DFT results

Compound & Case & Method & Remark & Result \\
\hline
reaction Ru(Me-amd)2* → Ru(Me-amd)* + Me-amd* on Ru(0001) & Me-amd: N,N'-dimethylacetamidinate & harmonic transition-state theory on r2SCAN+rVV10//rev-vdW-DF2 & the same calculation in rev-vdW-DF2 missed its lab check on barriers & base-10 logarithm of the forward reaction rate constant in s⁻¹ at 200 °C 8.1; base-10 logarithm of the forward reaction rate constant in s⁻¹ at 300 °C 9.7; base-10 logarithm of the forward reaction rate constant in s⁻¹ at 400 °C 10.8; log10 of the reverse rate constant in s⁻¹ at 300 °C, per site at unit coverages 7.8 \\
SiH3Br(a) → SiH2Br(a) + H(a) on the Si-terminated (112) face of the tetragonal polymorph of WSi2 & - & harmonic transition-state theory on rev-vdW-DF2 & this method missed its lab check on barriers & base-10 logarithm of the forward reaction rate constant in s⁻¹ at 200 °C 7.1; base-10 logarithm of the forward reaction rate constant in s⁻¹ at 300 °C 7.8; base-10 logarithm of the forward reaction rate constant in s⁻¹ at 400 °C 8.3; log10 of the reverse rate constant in s⁻¹ at 300 °C, per site at unit coverages -1.8; log₁₀ of the surface reaction probability per collision from the gas phase at 300 °C -4.3 \\
the reaction CF3C(O)CC(CF3)O* → CF2C(O)CC(CF3)O* + F* on Ir(211) & - & harmonic transition-state theory on rev-vdW-DF2 & this method missed its lab check on barriers & base-10 logarithm of the forward reaction rate constant in s⁻¹ at 200 °C 4.1; base-10 logarithm of the forward reaction rate constant in s⁻¹ at 300 °C 5.6; base-10 logarithm of the forward reaction rate constant in s⁻¹ at 400 °C 6.8; log10 of the reverse rate constant in s⁻¹ at 300 °C, per site at unit coverages 1.6 \\
Ir(CH2CHCH2)(CO)2* decomposition to Ir(CO)2* + CH2CHCH2* on an Si-terminated IrSi(011) slab with axes labelled so that b < a < c & - & harmonic transition-state theory on rev-vdW-DF2 & this method missed its lab check on barriers & base-10 logarithm of the forward reaction rate constant in s⁻¹ at 200 °C 12.2; base-10 logarithm of the forward reaction rate constant in s⁻¹ at 300 °C 12.3; base-10 logarithm of the forward reaction rate constant in s⁻¹ at 400 °C 12.4; log10 of the reverse rate constant in s⁻¹ at 300 °C, per site at unit coverages 5.0 \\
*CH3N(CH3)CH2CHN(CH2)CH3 → *CH3N(CH3)CH2CN(CH2)CH3 + *H on NiSi2(111) (Si-terminated) & - & harmonic transition-state theory on RPBE//rev-vdW-DF2 & - & base-10 logarithm of the forward reaction rate constant in s⁻¹ at 200 °C -1.3; base-10 logarithm of the forward reaction rate constant in s⁻¹ at 300 °C 1.1; base-10 logarithm of the forward reaction rate constant in s⁻¹ at 400 °C 2.8; log10 of the reverse rate constant in s⁻¹ at 300 °C, per site at unit coverages 2.8 \\
the reaction cyclo[C(CH3)(SiH)CHCHCHCH]* → cyclo[C(CH3)(Si)CHCHCHCH]* + H* on Si-terminated PtSi(011) (axes b < a < c) & - & harmonic transition-state theory on optB88-vdW//rev-vdW-DF2 & the same calculation in rev-vdW-DF2 missed its lab check on barriers & base-10 logarithm of the forward reaction rate constant in s⁻¹ at 200 °C 8.5; base-10 logarithm of the forward reaction rate constant in s⁻¹ at 300 °C 9.4; base-10 logarithm of the forward reaction rate constant in s⁻¹ at 400 °C 10.0; log10 of the reverse rate constant in s⁻¹ at 300 °C, per site at unit coverages 7.0 \\
the reaction Zn(C2H5)* + H* → Zn* + C2H6* on Mo(110) & - & harmonic transition-state theory on optB88-vdW//rev-vdW-DF2 & the same calculation in rev-vdW-DF2 missed its lab check on barriers; only an estimate, as no saddle converged & log10 of the forward rate constant in site⁻¹ s⁻¹ at 200 °C and unit coverages 0.6; log10 of the forward rate constant in site⁻¹ s⁻¹ at 300 °C and unit coverages 2.6; log10 of the forward rate constant in site⁻¹ s⁻¹ at 400 °C and unit coverages 3.9; log10 of the reverse rate constant in s⁻¹ at 300 °C, per site at unit coverages 2.0 \\
elementary step NH2NH* → NH2N* + H* on β-Mo2N(001) (Mo/N termination) & - & harmonic transition-state theory on rev-vdW-DF2 & this method missed its lab check on barriers & base-10 logarithm of the forward reaction rate constant in s⁻¹ at 200 °C 1.4; base-10 logarithm of the forward reaction rate constant in s⁻¹ at 300 °C 3.5; base-10 logarithm of the forward reaction rate constant in s⁻¹ at 400 °C 5.0; log10 of the reverse rate constant in s⁻¹ at 300 °C, per site at unit coverages 0.5 \\
reaction of adsorbed Ta(CH3)2 with adsorbed H to form adsorbed Ta(CH3) and adsorbed CH4 on the Al-terminated (110) facet of Al3Ta & - & harmonic transition-state theory on r2SCAN+rVV10//rev-vdW-DF2 & the same calculation in rev-vdW-DF2 missed its lab check on barriers; a lower minimum lies just before the saddle & log10 of the forward rate constant in site⁻¹ s⁻¹ at 200 °C and unit coverages 5.1; log10 of the forward rate constant in site⁻¹ s⁻¹ at 300 °C and unit coverages 6.4; log10 of the forward rate constant in site⁻¹ s⁻¹ at 400 °C and unit coverages 7.4 \\
SiCl3N(C(CH3)(NCH(CH3)2))(CH(CH3)2)* → iPr-amd* + SiCl3* on the Co/Si-terminated CoSi(100) surface & iPr-amd: N,N'-diisopropylacetamidinate & harmonic transition-state theory on rev-vdW-DF2 & this method missed its lab check on barriers; a lower, chelated state may have been missed; only an estimate, as no saddle converged; further bonds break past the saddle & base-10 logarithm of the forward reaction rate constant in s⁻¹ at 200 °C 4.5; base-10 logarithm of the forward reaction rate constant in s⁻¹ at 300 °C 5.7; base-10 logarithm of the forward reaction rate constant in s⁻¹ at 400 °C 6.5 \\
reaction cyclo[CCCHCHCH]* → CCHCHCHC* on Si/Ti-terminated C54-TiSi2(131) (axes a < b < c) & - & harmonic transition-state theory on rev-vdW-DF2 & this method missed its lab check on barriers & base-10 logarithm of the forward reaction rate constant in s⁻¹ at 200 °C -2.8; base-10 logarithm of the forward reaction rate constant in s⁻¹ at 300 °C 0.1; base-10 logarithm of the forward reaction rate constant in s⁻¹ at 400 °C 2.1; log10 of the reverse rate constant in s⁻¹ at 300 °C 3.8 \\
OCHNCHC(O)O* → CHNCHO* + CO2* on Cu(111) & - & harmonic transition-state theory on RPBE//rev-vdW-DF2 & - & base-10 logarithm of the forward reaction rate constant in s⁻¹ at 200 °C 7.6; base-10 logarithm of the forward reaction rate constant in s⁻¹ at 300 °C 8.8; base-10 logarithm of the forward reaction rate constant in s⁻¹ at 400 °C 9.7; log10 of the reverse rate constant in s⁻¹ at 300 °C, per site at unit coverages 3.5 \\
*MoCl5 → *MoCl4 + *Cl on Mo3Si(110) (Si-terminated) & - & harmonic transition-state theory on r2SCAN+rVV10//rev-vdW-DF2 & the same calculation in rev-vdW-DF2 missed its lab check on barriers; the saddle has no imaginary mode on a rigid slab; it probably has a faster way to split & base-10 logarithm of the forward reaction rate constant in s⁻¹ at 200 °C 9.1; base-10 logarithm of the forward reaction rate constant in s⁻¹ at 300 °C 9.7; base-10 logarithm of the forward reaction rate constant in s⁻¹ at 400 °C 10.2; log10 of the reverse rate constant in s⁻¹ at 300 °C, per site at unit coverages 7.5; log₁₀ of the surface reaction probability per collision from the gas phase at 300 °C 0.0 \\
the reaction CH3CNHCH* → CH3CNHC* + H* on Rh(111) & - & harmonic transition-state theory on RPBE//rev-vdW-DF2 & - & base-10 logarithm of the forward reaction rate constant in s⁻¹ at 200 °C 6.9; base-10 logarithm of the forward reaction rate constant in s⁻¹ at 300 °C 8.1; base-10 logarithm of the forward reaction rate constant in s⁻¹ at 400 °C 8.9; log10 of the reverse rate constant in s⁻¹ at 300 °C, per site at unit coverages 8.2 \\
surface reaction AlHBr2_ads → AlHBr_ads + Br_ads on Al3Sc(111), Al/Sc termination & - & harmonic transition-state theory on optB88-vdW//rev-vdW-DF2 & the same calculation in rev-vdW-DF2 missed its lab check on barriers; the saddle has no imaginary mode on a rigid slab; the saddle is mainly another motion than the bond's breaking & base-10 logarithm of the forward reaction rate constant in s⁻¹ at 200 °C 10.9; base-10 logarithm of the forward reaction rate constant in s⁻¹ at 300 °C 11.0; base-10 logarithm of the forward reaction rate constant in s⁻¹ at 400 °C 11.1; log10 of the reverse rate constant in s⁻¹ at 300 °C, per site at unit coverages 9.2; log₁₀ of the surface reaction probability per collision from the gas phase at 300 °C 0.0 \\
reaction CNH* → NH* + C* on Si-terminated hexagonal MoSi2(10-11) & - & harmonic transition-state theory on optB88-vdW//rev-vdW-DF2 & the same calculation in rev-vdW-DF2 missed its lab check on barriers & base-10 logarithm of the forward reaction rate constant in s⁻¹ at 200 °C -0.6; base-10 logarithm of the forward reaction rate constant in s⁻¹ at 300 °C 1.9; base-10 logarithm of the forward reaction rate constant in s⁻¹ at 400 °C 3.6; log10 of the reverse rate constant in s⁻¹ at 300 °C, per site at unit coverages -4.1 \\
decomposition of the HI adsorbate to H and I adatoms on tungsten (110) & - & harmonic transition-state theory on rev-vdW-DF2 & this method missed its lab check on barriers; the saddle is mainly another motion than the bond's breaking & base-10 logarithm of the forward reaction rate constant in s⁻¹ at 200 °C 12.6; base-10 logarithm of the forward reaction rate constant in s⁻¹ at 300 °C 12.6; base-10 logarithm of the forward reaction rate constant in s⁻¹ at 400 °C 12.6; log10 of the reverse rate constant in s⁻¹ at 300 °C, per site at unit coverages -7.7; log₁₀ of the surface reaction probability per collision from the gas phase at 300 °C 0.0 \\
ring-opening of surface-bound cyclo[CCCCHCH] into CCHCHCC* on the aluminum/iridium-terminated (110) facet of IrAl & - & harmonic transition-state theory on rev-vdW-DF2 & this method missed its lab check on barriers & base-10 logarithm of the forward reaction rate constant in s⁻¹ at 200 °C 5.0; base-10 logarithm of the forward reaction rate constant in s⁻¹ at 300 °C 6.5; base-10 logarithm of the forward reaction rate constant in s⁻¹ at 400 °C 7.5; log10 of the reverse rate constant in s⁻¹ at 300 °C -1.5 \\
the reaction AlH(CH3)2Cl* + TiCl3* → Al(CH3)2Cl* + TiHCl3* on Al-terminated γ-TiAl(110) & - & harmonic transition-state theory on RPBE//rev-vdW-DF2 & a bond is so stretched that an adsorbate may be little more than its pieces; may include the slab's own magnetism; the barrier may be far too high, as the path may not begin at the reactant's lowest pose; the path may not begin at the reactant's pose; no saddle, as the path falls straight to the products & log10 of the forward rate constant in site⁻¹ s⁻¹ at 200 °C and unit coverages 6.4; log10 of the forward rate constant in site⁻¹ s⁻¹ at 300 °C and unit coverages 7.5; log10 of the forward rate constant in site⁻¹ s⁻¹ at 400 °C and unit coverages 8.3 \\
dissociation step AlH3(N(CH3)3)(ad) → AlH3(ad) + N(CH3)3(ad) on the Al-terminated Al3Ti(110) slab & - & harmonic transition-state theory on optB88-vdW//rev-vdW-DF2 & the same calculation in rev-vdW-DF2 missed its lab check on barriers & base-10 logarithm of the forward reaction rate constant in s⁻¹ at 200 °C 7.7; base-10 logarithm of the forward reaction rate constant in s⁻¹ at 300 °C 8.7; base-10 logarithm of the forward reaction rate constant in s⁻¹ at 400 °C 9.4; log10 of the reverse rate constant in s⁻¹ at 300 °C, per site at unit coverages 7.0; log₁₀ of the surface reaction probability per collision from the gas phase at 300 °C 0.0 \\
the reaction CHC(C)NH2* → CC(C)NH2* + H* on Co(0001) & - & harmonic transition-state theory on r2SCAN+rVV10//rev-vdW-DF2 & the same calculation in rev-vdW-DF2 missed its lab check on barriers & base-10 logarithm of the forward reaction rate constant in s⁻¹ at 200 °C 5.0; base-10 logarithm of the forward reaction rate constant in s⁻¹ at 300 °C 6.4; base-10 logarithm of the forward reaction rate constant in s⁻¹ at 400 °C 7.4; log10 of the reverse rate constant in s⁻¹ at 300 °C, per site at unit coverages 7.1 \\
surface reaction SiClI_ads → SiI_ads + Cl_ads on NiSi(111), Ni/Si termination & - & harmonic transition-state theory on rev-vdW-DF2 & this method missed its lab check on barriers; the surface itself rearranges; a bond is so stretched that an adsorbate may be little more than its pieces; no saddle, as the path falls straight to the products; further bonds break past the saddle & base-10 logarithm of the forward reaction rate constant in s⁻¹ at 200 °C 10.7; base-10 logarithm of the forward reaction rate constant in s⁻¹ at 300 °C 11.0; base-10 logarithm of the forward reaction rate constant in s⁻¹ at 400 °C 11.2 \\
reaction Al(CH3CH(CH2)CH3)(iPr-amd)* → Al(CH3CH(CH2)CH3)* + iPr-amd* on Al/Ni-terminated NiAl(110) & iPr-amd: N,N'-diisopropylacetamidinate & harmonic transition-state theory on optB88-vdW//rev-vdW-DF2 & the same calculation in rev-vdW-DF2 missed its lab check on barriers; the saddle has no imaginary mode on a rigid slab; DFT didn't follow the whole path & base-10 logarithm of the forward reaction rate constant in s⁻¹ at 200 °C 3.5; base-10 logarithm of the forward reaction rate constant in s⁻¹ at 300 °C 5.2; base-10 logarithm of the forward reaction rate constant in s⁻¹ at 400 °C 6.4; log10 of the reverse rate constant in s⁻¹ at 300 °C, per site at unit coverages 8.9 \\
*SiBr3Cl → *SiBr2Cl + *Br on NbSi2(10-12) (Si-terminated) & - & harmonic transition-state theory on r2SCAN+rVV10//rev-vdW-DF2 & the same calculation in rev-vdW-DF2 missed its lab check on barriers & base-10 logarithm of the forward reaction rate constant in s⁻¹ at 200 °C 8.8; base-10 logarithm of the forward reaction rate constant in s⁻¹ at 300 °C 9.5; base-10 logarithm of the forward reaction rate constant in s⁻¹ at 400 °C 9.9; log10 of the reverse rate constant in s⁻¹ at 300 °C, per site at unit coverages -3.4; log₁₀ of the surface reaction probability per collision from the gas phase at 300 °C -3.5 \\
Al(iPr-amd)(CH3)2* → Al(CH3)2* + iPr-amd* on Al/Co-terminated CoAl(110) & iPr-amd: N,N'-diisopropylacetamidinate & harmonic transition-state theory on rev-vdW-DF2 & this method missed its lab check on barriers & base-10 logarithm of the forward reaction rate constant in s⁻¹ at 200 °C 12.4; base-10 logarithm of the forward reaction rate constant in s⁻¹ at 300 °C 12.5; base-10 logarithm of the forward reaction rate constant in s⁻¹ at 400 °C 12.7; log10 of the reverse rate constant in s⁻¹ at 300 °C, per site at unit coverages 8.7; log₁₀ of the surface reaction probability per collision from the gas phase at 300 °C 0.0 \\
reaction Ni(CH2CHCH2)(Cp)* → Ni(CH2CHCH)(Cp)* + H* on Ni(111) & - & harmonic transition-state theory on r2SCAN+rVV10//rev-vdW-DF2 & the same calculation in rev-vdW-DF2 missed its lab check on barriers; the barrier may be too low, as DFT didn't follow the whole path & base-10 logarithm of the forward reaction rate constant in s⁻¹ at 200 °C 8.2; base-10 logarithm of the forward reaction rate constant in s⁻¹ at 300 °C 8.9; base-10 logarithm of the forward reaction rate constant in s⁻¹ at 400 °C 9.4; log10 of the reverse rate constant in s⁻¹ at 300 °C, per site at unit coverages -7.3; log₁₀ of the surface reaction probability per collision from the gas phase at 300 °C 0.0 \\